According to GGA-PBEsol, In4Ba (#139) has a density of states within about 0.4 eV of the Fermi level of 0.312 states/eV per atom.
According to GGA-PBEsol, a neutral Cd-on-Li antisite (site 2 of 4) in Li4PdCdIn2 (R3m) (32-atom cell) has a density of states within about 0.4 eV of the Fermi level of 0.334 states/eV per atom.
According to AM05, the neutral H_i defect in Pd (cell size N_atoms = 27) (remark: doubtful: the average over energy may be far from the value at the Fermi level itself, and can even change the other way) has a density of states within about 0.4 eV of the Fermi level of 1.481 states/eV per atom.
At the GGA-PBE level, the As_Si defect in PdSi (#198) (site fraction 1/16) shows a density of states within about 0.4 eV of the Fermi level of 0.384 states/eV per atom.
According to DFT-LDA, Sb substituting for Te (site 1 of 4) in WMoTe4 (P21/m) (12.5% Sb) has a density of states within about 0.4 eV of the Fermi level of 0.344 states/eV per atom.
At the rSCAN level, NbHf4N5 (#166) shows a density of states within about 0.4 eV of the Fermi level of 0.299 states/eV per atom.
According to DFT-LDA, Ag has a density of states within about 0.4 eV of the Fermi level of 0.270 states/eV per atom.
At the GGA-PBE level, Al9Ni2Ba (#191) shows a density of states within about 0.4 eV of the Fermi level of 0.347 states/eV per atom.
According to rSCAN, Zr substituting for Hf (site 1 of 3) in Hf5TiN6 (P4/mmm) (20% Zr) has a density of states within about 0.4 eV of the Fermi level of 0.326 states/eV per atom.
According to DFT-LDA, the Si_As defect (site 2 of 2) in NiAs (#8) (site fraction 1/18) has a density of states within about 0.4 eV of the Fermi level of 0.499 states/eV per atom.
According to GGA-PBEsol, MoAlB MAB phase (Cmcm) has a density of states within about 0.4 eV of the Fermi level of 0.224 states/eV per atom.
At the vdW-DF-cx level, GaTi2C MAX phase (#194) shows a density of states within about 0.4 eV of the Fermi level of 0.378 states/eV per atom.
At the r²SCAN level, TiHf2N3 (#71) shows a density of states within about 0.4 eV of the Fermi level of 0.361 states/eV per atom.
According to BLYP, Ba3N (#193) has a density of states within about 0.4 eV of the Fermi level of 0.661 states/eV per atom.
At the GGA-PBE level, the neutral V_W defect in Al6WTi (#123) (cell size N_atoms = 32) shows a density of states within about 0.4 eV of the Fermi level of 0.293 states/eV per atom.
According to r²SCAN+rVV10, Si4C3Ge (Amm2) has a density of states within about 0.4 eV of the Fermi level of 0.098 states/eV per atom.
At the GGA-PBEsol level, the C_N defect (next to 4 Nb and 2 Ta) in ordered Ta0.5Nb0.5N (#25) (12.5% C-doped) (remark: doubtful) shows a density of states within about 0.4 eV of the Fermi level of 0.236 states/eV per atom.
At the GGA-PBEsol level, NbSi2C3 (#156) shows a density of states within about 0.4 eV of the Fermi level of 0.364 states/eV per atom, a shear modulus (Hill average) of 47.29 GPa, a Young's modulus (Hill average) of 131.9 GPa, an elastic constant C11 of 394.9 GPa, an elastic constant C12 of 121.9 GPa and an elastic constant C13 of 105.2 GPa.
At the GGA-PBEsol level, the neutral V_Cu defect in Cu3InO2 (#166) (cell size N_atoms = 24) (remark: doubtful) shows a density of states within about 0.4 eV of the Fermi level of 0.162 states/eV per atom.
At the BLYP level, CaF2-type CoSi2 shows a density of states within about 0.4 eV of the Fermi level of 0.350 states/eV per atom.
At the r²SCAN level, the neutral Vac_Si defect (site 2 of 2) in WVSi2C4 (#156) (cell size N_atoms = 32) shows a density of states within about 0.4 eV of the Fermi level of 0.301 states/eV per atom.
At the GGA-PBEsol level, Cl substituting for N (next to 5 Hf and 1 Zr) in HfZrN2 (P4/nmm) (1 in 16) shows a density of states within about 0.4 eV of the Fermi level of 0.340 states/eV per atom.
According to PBE+D3(BJ), Sn7C (P-43m) has a density of states within about 0.4 eV of the Fermi level of 0.326 states/eV per atom.
At the vdW-DF-C09 level, CuAl (#187) (remark: doubtful) shows a density of states within about 0.4 eV of the Fermi level of 0.235 states/eV per atom.